Calculated properties

Formula  Space group  Case  Theory  Theoretical E_gap [eV]
Tm2In  P63/mmc  at 3 GPa  HSE06  0.0